At the harmonic transition-state theory on RPBE//rev-vdW-DF2 level, the reaction Ir(EtCp)(cod)* → Ir(EtCp)* + cod* on Ir(111) (cod: 1,5-cyclooctadiene) (remark: DFT didn't follow the whole path) shows a log10 of the backward rate constant in site⁻¹ s⁻¹ at 300 °C and unit coverages of -15.8 and a log10 of the reactive sticking probability at 300 °C of -27.4.